Simulation summary

Calculations on a Ni2GeSi(100) slab (P21/m) (top layer Ge, then Ni and, on the other side, top layer Si, then 2 Ni) with r2SCAN yield an average surface energy of the two slab faces of 2.13 J/m2 and a directionally averaged mean tensile surface stress f of 2.2 N/m.
Calculations on an Ag2SiTe3(11-1) slab (Cc) (top layer Ag, then Ag and Te and, on the other side, top layer Te, then Te and Si) with r²SCAN+rVV10 yield an average surface energy of the two slab faces of 0.39 J/m2 and a directionally averaged mean tensile surface stress f of 0.0 N/m.
Calculations on a Ge3SbSe6(001) slab (P21/m) (top layer a half layer of Se, then Se and Ge) with r²SCAN+rVV10 yield an average surface energy of the two slab faces of 0.23 J/m2 and a directionally averaged mean tensile surface stress f of -0.2 N/m.
Calculations on the (001) surface of La2AuGaAl6 (P4mm) (ending in half a plane of La over Ga and, on the other side, ending in half a plane of La over Al) with r2SCAN yield an average surface energy of the two slab faces of 1.21 J/m2 and a directionally averaged mean tensile surface stress f of 0.7 N/m.
Calculations on a Fe7Si(101) slab (I4/mmm) (top layer Fe, then Si and, on the other side, top layer Fe, then Fe, Fe, Fe, Fe, Fe and Si) with r2SCAN yield an average surface energy of the two slab faces of 2.58 J/m2 and a directionally averaged mean tensile surface stress f of 1.7 N/m.
Calculations on a Nd2AuP2O(20-1) slab (C2/m) (top layer O, then Nd and, on the other side, top layer P, then Au) with r2SCAN yield an average surface energy of the two slab faces of 1.07 J/m2 and a directionally averaged mean tensile surface stress f of 0.7 N/m.
With r2SCAN, we obtain for a BaRhRuO6(10-11) slab (P312) (top layer 2 O, then Ru and, on the other side, top layer 2 O, then Rh) an average surface energy of the two slab faces of 0.68 J/m2 and a directionally averaged mean tensile surface stress f of 0.2 N/m.
With r2SCAN, we obtain for a Sr2Rh3IrSb4(001) slab (P-4m2) (top layer Sr, then Rh and, on the other side, top layer Sb, then RhIr) an average surface energy of the two slab faces of 1.07 J/m2 and a directionally averaged mean tensile surface stress f of 0.3 N/m.
Calculations on a BaAu2GeSe4(011) slab (I222) (top layer a half layer of Ba, then Se) with r²SCAN+rVV10 yield an average surface energy of the two slab faces of 0.47 J/m2 and a directionally averaged mean tensile surface stress f of 0.3 N/m.
Calculations on the (10-10) surface of δ-WN (P-6m2) (ending in W over N and, on the other side, ending in N over W) with r2SCAN yield an average surface energy of the two slab faces of 1.54 J/m2 and a directionally averaged mean tensile surface stress f of 6.0 N/m.
Calculations on the (110) surface of ScZr9O20 (P1) (ending in 5 O over 5 Zr and, on the other side, ending in 5 O over ScZr4) with r2SCAN yield an average surface energy of the two slab faces of 1.14 J/m2 and a directionally averaged mean tensile surface stress f of 0.8 N/m.
With r²SCAN+rVV10, we obtain for a La2PdSb2(11-28) slab (P63mc) (top layer La2PdSb2, then La2PdSb2) an average surface energy of the two slab faces of 1.04 J/m2 and a directionally averaged mean tensile surface stress f of 0.6 N/m.
With r2SCAN, we obtain for a LaPdIn(0001) slab (P-62m) (top layer Pd2In3, then La3Pd and, on the other side, top layer La3Pd, then Pd2In3) an average surface energy of the two slab faces of 1.20 J/m2 and a directionally averaged mean tensile surface stress f of 0.7 N/m.
Calculations on the (001) surface of IrPt3Si4 (Pm) (ending in Si over Pt, Pt, Si, Si and Pt and, on the other side, ending in Si over Ir) with r2SCAN yield an average surface energy of the two slab faces of 1.70 J/m2 and a directionally averaged mean tensile surface stress f of 2.1 N/m.
Calculations on the (01-12) surface of ZnMn4O8 (R-3m) (ending in O over Mn2O2 and, on the other side, ending in 2 O over ZnMn2) with r2SCAN yield an average surface energy of the two slab faces of 0.73 J/m2 and a directionally averaged mean tensile surface stress f of 2.8 N/m.
Calculations on a SrSnO3(101) slab (Imma) (top layer Sr2O2, then O and, on the other side, top layer O, then Sn2O2) with r2SCAN yield an average surface energy of the two slab faces of 1.31 J/m2, an energy of occupied surface states above the valence band maximum of 0.20 eV, a bulk CBM minus lowest unoccupied surface-state energy of 1.00 eV and a directionally averaged mean tensile surface stress f of 2.0 N/m.